First-principles data

MnFe7 (Fm-3m)
functional: PBEsol+DMFT
largest lasting magnetic moment of any d shell in the paramagnetic regime: 2.910 μB
highest instantaneous on-site magnetic moment of the d electrons: 3.300 μB

CsLiSnBr₄Cl₂ (No. 5), -1% equibiaxial strain in (001)
functional: hybrid DFT (HSE06)
lowest optical phonon frequency at Γ (imaginary shown as negative): 26.39 cm-1

SrAlSnH (P3m1)
functional: DFT-PBEsol
GH: 33.85 GPa
Young's modulus E in the Hill approximation: 80.90 GPa
C11: 119.7 GPa
C12: 32.96 GPa
C13: 20.17 GPa

ZrSi₂O₆ (No. 162)
functional: PET-MAD-S 1.6 (machine-learned potential)
cell volume per atom: 9.4 Å³ per atom

ordered CaSe₀.₈Te₀.₂ (No. 87), -2% equibiaxial strain in (001)
functional: DFT (r2SCAN)
lowest optical phonon frequency at Γ (imaginary shown as negative): 77.02 cm-1
relative permittivity εr (electronic contribution, averaged over directions): 5.344
mean long-wavelength refractive index: 2.312
signed birefringence (nε − nω): -0.015

CaLa₃Fe₄C₄ (No. 107)
functional: PET-OMat-S (machine-learned potential)
cell volume per atom: 17.0 Å³ per atom

BaMg₂As₂ (No. 139)
functional: hybrid DFT (HSE06)
calculated Eg (direct): 1.764 eV

WV₂Ru₅ (No. 42)
functional: DFT-PBEsol
Debye temperature (elastic): 412.4 K

Ge₄SnC₃ (No. 156)
functional: DFT (r2SCAN)
cell volume per atom: 15.7 Å³ per atom

YC₆ (No. 166)
functional: PET-OMat-S (machine-learned potential)
heat of formation: -0.12 eV per atom

Hf₂Ge (No. 140)
functional: r²SCAN+SOC
cell volume per atom: 19.2 Å³ per atom

SrAlO3 (Pm-3m), +1.5% shear strain between [110] and [001]
functional: WC
remark: without LO-TO splitting
highest phonon wavenumber at q = 0 (without LO–TO splitting): 663 cm-1